DFT results

We ran HSE06 on an aluminum monovacancy paired with gallium replacing aluminum in wurtzite aluminum nitride (charge 0, spin 3/2, about Cs symmetry, nucleus: Al with 4 N at 1.87 to 1.89 Å, 1.88 Å from the atom with the most spin, mean of 2 alike) (remark: the isotropic part lacks core polarization) and found that its smallest-magnitude principal value of the ²⁷Al hyperfine tensor is -6.48 MHz, its principal ²⁷Al hyperfine coupling of second-largest magnitude is -7.73 MHz and its principal ²⁷Al hyperfine coupling of largest magnitude is -7.94 MHz.